DFT results

C trapped at a vacancy of Ta in Ta2N (space group P-31m) (C next to 5 Ta, host N displaced off the lattice sites, including the vacancy's formation, C taken from diamond, removed Ta referred to the pure element) was studied in RPBE on rescaled r2SCAN geometries (remark: not checked against measurements), where its solution energy E_sol excluding zero-point energy equals 1.78 eV.
A boron interstitial defect in Al1 Mo3 (space group Pm3̄n, No. 223) (most stable position, B coordination: 5 Mo + 2 Al, B precursor: B₂H₆, by-product: H₂) was studied in r2SCAN+rVV10 on rescaled r2SCAN geometries (remark: not checked against measurements), where its solution energy E_sol excluding zero-point energy equals 2.57 eV and its ZPE-corrected solution energy (ZPE from r2SCAN) equals 2.24 eV.
A platinum interstitial defect in N1 W1 (space group Pm3̄m, No. 221) was studied in PBEsol on r2SCAN geometries (remark: not checked against measurements; it pushes an atom of W off its site), where its dissolution energy of Pt, referenced to bulk Pt equals 3.49 eV.
Tantalum replacing ruthenium in Al3 Ru2 (space group I4/mmm, No. 139) was studied in PBEsol on r2SCAN geometries (remark: not checked against measurements), where its Ta impurity formation energy, referenced to bulk Ta and bulk Ru equals 1.70 eV.
Within PBEsol on r2SCAN geometries, interstitial Ge in amorphous Zr₂Al₂O₇ (charge state +1, E_F at midgap, averaged over the lowest-energy site of each cell) (remark: not checked against measurements; a learned potential made the glass; charge or spin leaves the guest in some cells) is found to have an E_sol (ref. bulk Ge) of 1.94 eV and an insertion energy relative to an isolated Ge atom of -2.21 eV.
an extra Ru atom in amorphous La2O3 (charge +4, Fermi level at mid-gap, mean over cells' lowest sites) was studied in r2SCAN+rVV10 on r2SCAN geometries (remark: not checked against measurements; a learned potential made the glass; the glass settled further in some cells), where its E_sol (ref. bulk Ru) equals 1.61 eV.
an extra Be atom in fluorosilicate glass (SiOF) with 7% F (charge 0, mean over cells' lowest sites) was studied in r2SCAN (remark: not checked against measurements; the glass is a bond-switching model), where its E_sol (ref. bulk Be) equals 0.63 eV and its insertion energy relative to an isolated Be atom equals -3.17 eV.
Within RPBE on r2SCAN geometries, zinc replacing carbon in C2 Si1 Ti3 (space group P6₃/mmc, No. 194) (remark: not checked against measurements) is found to have a Zn impurity formation energy, referenced to bulk Zn and diamond of 4.80 eV.